First-principles data

crystal  space group  method  E_f [eV per atom]  expt.
InAl2Sb3  P3m1  r2SCAN+rVV10  -0.2  -
V2H  P4_2/mnm  r2SCAN  -0.1  -
Sr2La4Bi3O4Te  P4/mmm  r2SCAN  -2.5  -
HgNiMn2O6  R3  r2SCAN+U  -1.4  -
Cu6Zn2Al  Immm  r2SCAN  -0.1  -
SiSe  P6_3mc  HSE06  0.1  -
BiSbAsTe3SI  R3m  rev-vdW-DF2  -0.2  -
VO(SO4)  C2  r2SCAN+U  -1.9  VO(SO4) (phase not stated): formation enthalpy -1309 kJ/mol (298 K)
ZnWN2  P6_3mc  HSE06  -0.3  -
WAlGe  Fdd2  r2SCAN  -0.1  -
CaPb2  P-3m1  optB86b-vdW  -0.3  -
YZr6NbN8  Fm-3m  PBEsol  -1.8  -
RbKFe2Si2O8  P21  r2SCAN+U+rVV10  -2.4  -
ScCr2Nb3O12  P2/c  r2SCAN  -2.9  -
BPON2  Cc  r2SCAN  -1.3  -
Zn2Si2AsP3  C2  r2SCAN  -0.4  -
Lu2CrTaO7  Imma  r2SCAN+U  -3.4  -
Y3Ga3Cr2O12  Ia-3d  r2SCAN  -2.9  -
chalcopyrite MgSiN2  -  r2SCAN+rVV10  -1.4  -
rhombohedral BiI3  -  r2SCAN+rVV10  -0.5  formation enthalpy -151 kJ/mol, or -0.391 eV/atom (298 K)
MgBeTe2  I-42d  r2SCAN  -0.7  -
Cu2GeSb  P-6m2  r2SCAN  0.1  -
ZrV2O7  C2/c  r2SCAN  -2.9  -
BaHg2ZnTe4  I-42m  r2SCAN+rVV10  -0.7  -